DFT results

slab model of the orthorhombic Pca21 HfO2 (110) surface (free-standing, 8 cation layers), polarization along c, HCl adsorbed on both sides, 1 per side per 36 Å² surface cell
functional: r²SCAN+rVV10
remark: not checked against measurements; sensitive to the arrangement of H
absolute difference in E_vac between the top and bottom surfaces: 0.00 eV
change in ionization potential relative to the bare film (from the bulk VBM, averaged over both surfaces): 1.86 eV